First-principles data

* PdGa₁₅Ge₄Sb₈Te₄ (310) surface (Cm): r2SCAN+rVV10 E_surf 0.77 J/m^2
* bismuth tetroxide (110) surface (C2/c): r2SCAN+rVV10 E_surf 0.85 J/m^2
* Ho₃SnSe₂ (010) surface (Immm): r2SCAN+rVV10 E_surf 0.82 J/m^2
* YFe4Si2 (Pnnm), (110) surface: DFT-r2SCAN E_surf 1.87 J/m^2
* Zr₆Co₂N (001) surface (C2/m): DFT-r2SCAN E_surf 1.70 J/m^2
* Co₃Al₃Si (112̄3) surface (R3̄m): DFT-r2SCAN E_surf 1.97 J/m^2
* Pt₇Sn (211) surface (Fm3̄m): DFT-r2SCAN E_surf 1.65 J/m^2
* Dy2Cu3Ga (Cm), (001) surface: DFT-r2SCAN E_surf 1.20 J/m^2
* TlAgTe2 (P4/nmm), (201) surface: r2SCAN+rVV10 E_surf 0.44 J/m^2
* Heusler Ru₂NbAl (111) surface: r2SCAN+rVV10 E_surf 3.65 J/m^2
* RbTlS₄ (100) surface (P1): r2SCAN+rVV10 E_surf 0.27 J/m^2
* BaPd₄B (101) surface (Pnma): DFT-r2SCAN E_surf 1.14 J/m^2
* Sm₅In₂Te₂ (100) surface (Cmce): r2SCAN+rVV10 E_surf 0.63 J/m^2
* KNaSe (101) surface (Pnma): r2SCAN+rVV10 E_surf 0.44 J/m^2
* Na₂CdSnSe₄ (001) surface (I4̄2m): r2SCAN+rVV10 (remark: may be polar) E_surf 0.95 J/m^2
* Mn5Ge (Cmmm), (010) surface: DFT-r2SCAN E_surf 1.58 J/m^2